According to HSE06 ΔSCF on r²SCAN+rVV10 geometries, an O atom (in C6H14O3V; bonded to C and V; accepting an H bond from N; one of 2 alike) of the adsorbed product of the step N-H* + VO(OiPr)3 → N-VO(OiPr)2* + iPrOH on (0001) surface of β-Si₃N₄ with NH₂ and NH coverages of 6.0 and 6.0 nm⁻² (coverage 0.67 × 10¹⁴ cm⁻²) (remark: its lab check passed, but had no case like this; the product may have lower forms) has an O 1s core ionization energy (relative to the vacuum level of the surface with no adsorbate, calibrated using one experimental peak) of 535.55 eV.
According to HSE06 ΔSCF on r²SCAN+rVV10 geometries, a surface O atom (bonded to 2 Ti; 1.4 Å below the adsorbate-free surface's top heavy atom) beside intact adsorbed butanal on hydroxylated anatase TiO2(001), with 4.7 terminal OH per nm² (coverage 0.78 per nm²) (remark: the real surface's full reconstruction is left out; at best metastable, as a reacted form is lower; a bond of the surface opens) has an O 1s core ionization energy (relative to the vacuum level of the surface with no adsorbate, calibrated using one experimental peak) of 535.67 eV and an O 1s CLS relative to the substrate component of -0.09 eV.
According to r²SCAN+rVV10, a C atom (in CH3; bonded to 3 H, and to 3 Ta of the surface) of reacted SiMe3Cl (split into C2H6Si (on Ta), CH3 (on Ta) and Cl (on Ta)) on bare θ-TaN(0001), ending in Ta (coverage 1.12 × 10¹⁴ cm⁻²) (remark: the surface is metastable, as it has a lower form; other products may be lower) has a C-H bond length (min) of 1.12 Å, a max. C-H bond distance of 1.14 Å, a shortest C(adsorbate)–Ta(surface) bond length of 2.29 Å, a longest adsorbate–surface C–Ta bond of 2.49 Å and a height above the topmost non-hydrogen atom of the adsorbate-free surface of 1.7 Å.
According to HSE06 hybrid DFT, the nitrogen–tin complex (NO–SnHf) in monoclinic hafnium oxide (P2₁/c) (charge 0, spin 1/2, on the O site with 3 Hf at a mean 2.08 Å, about C1 symmetry, nucleus: Sn with 5 O at 2.03 to 2.15 Å and 1 N at 2.06 Å, part of the defect, 2.06 Å from the atom with the most spin) (remark: this charge is never the stable one) has an integrated spin magnetization in the atom's Voronoi volume of -0.003 electrons, a s contribution to the site's PAW-sphere spin magnetisation of -0.010 electrons, a p-orbital spin population in the atom's PAW sphere of -0.008 electrons, a d-projected spin magnetization within the atom's PAW sphere of 0.005 electrons and a f-orbital spin population in the atom's PAW sphere of 0.005 electrons.
At the r²SCAN on HSE06 geometries level, B on Si's site next to Zr on Si's site in alpha-quartz SiO2 (P3221) (charge 0, spin 1/2, about C1 symmetry, nucleus: Si with 4 O at 1.60 to 1.62 Å, 3.32 Å from the atom with the most spin) shows an integrated spin magnetization in the atom's Voronoi volume of 0.000 electrons.
According to r2SCAN meta-GGA, a substitutional magnesium impurity at the carbon site (MgC) in 3C-silicon carbide (F4̄3m) (+1 charge state, spin 1/2, Mg relaxed to an interstitial-like position next to its vacated site) (remark: rough, as its electronic state depends on the k-points) has a Mg–Si distance for the 3rd nearest Si atom among the neighbors of Mg and of its initial site of 2.30 Å, a Mg–Si bond-stretching force constant (3rd closest Si atom among the neighbours of Mg and of its original site) of 10.4 eV/Å², a Mg–Si distance (4th nearest Si among the neighbors of Mg and of its original site) of 2.96 Å and a Mg–Si bond-stretching force constant (4th closest Si atom among the neighbours of Mg and of its original site) of 0.9 eV/Å².
At the r²SCAN with HSE06 band edges level, interstitial Si in InAlP2 (P-4m2) (remark: a lower state may be missing; such peaks were too low in GaN) shows an emission peak energy for radiative electron capture in charge state +1 of 0.75 eV.
At the LAK on r²SCAN geometries level, an O atom (bonded to 4 In; 3.41 Å from the defect) (the higher in coupling of 2 such) at an O vacancy (charge +2; the missing O was bonded to 2 In and 1 Zn; nearest metals Zn at 2.2 Å, In at 2.3 Å, In at 2.9 Å, Ga at 3.0 Å and In at 3.6 Å) in amorphous In-Ga-Zn oxide (In:Ga:Zn = 10:1:1) (remark: such values missed their lab check; a learned potential made the glass) shows an electric quadrupole coupling constant C_Q of the O-17 nucleus of 2.72 MHz.
At the DFT (PBEsol) level, a single Ir atom adsorbed on Zr(0001) (remark: the same calculation in r2SCAN+rVV10 missed its lab check on metal adatoms; the adatom is metastable, as it's lower once it enters or rearranges the surface) shows an adsorption energy relative to the free atom (negative = bound) of -9.080 eV.
According to HSE06 hybrid DFT, oxygen interstitial near the interface between monoclinic HfO₂(001) and amorphous SiO₂ (2.2 Å into the monoclinic HfO2 from interface 1, bonded to 2 Hf + 1 O at charge +2, bonded to 2 Hf + 1 Si at charge -2) (remark: one site in one model; the defect moves or rebonds away from this site; not converged with the cell's size; its depth differs with its charge; this method missed its lab check; includes rebonding) has a ΔQ = (Σ m_i ΔR_i²)^½ between charge states 0 and -2 of 24.0 amu^½ Å.
According to harmonic transition-state theory on RPBE//rev-vdW-DF2, the reaction NiCp(NO)* → Ni(NO)* + (Cp)* on Si-terminated NiSi2(111) precovered with 5.2 I per nm² (simulation cell of 1.15 nm² in the surface plane) (remark: may be too fast, as any rise to the separated fragments isn't counted) has a log10(s_r) at 300 °C, with s_r the reactive sticking coefficient without blocking by the layer of -23.3.
According to HSE06 on r²SCAN geometries, an In atom (neighbours O at 2.13, 2.13, 2.18, 2.26, 2.32 and 2.32 Å; nearest metal In at 3.17 Å; 3.32 Å from the defect) at an O vacancy (charge +2; the missing O was bonded to 4 In; nearest metals In at 2.1 Å, In at 2.3 Å, In at 2.6 Å, In at 2.7 Å and In at 3.3 Å) in In₂O₃ in the amorphous state (remark: such values missed their lab check, which had only other elements; a learned potential made the glass) has a QCC C_Q for In-115 of 113 MHz and a quadrupole asymmetry parameter η of 0.57.